DFT results

a-SiO₂ with an OH site density of 4.1 sites/nm², reaction O-H* + Hf(NMe2)4 → O-Hf(NMe2)3* + HNMe2 (Hf(NMe2)4 = tetrakis(dimethylamido)hafnium) at a full inhibitor layer of butyl(dimethylamino)dimethylsilane (bound by SiMe2(nBu)(NMe2) + H* → SiC6H15* + C2H7N; 2.1 per nm²), 1.45 nm² supercell | rev-vdW-DF2//r2SCAN+rVV10 (remark: not checked against measurements; from a constrained structure, not a true saddle; one patch of a glass that a learned potential made; the slab has a lower form; the true top may be higher) | transition-state energy (relative to the separated reactants) 0.43 eV | activation barrier (from the adsorbed state) 1.23 eV